When ordered LiMg0.5Zn0.5H3 [R3, rhombohedral] is calculated with r²SCANh, the calculated E_gap is 3.5 eV.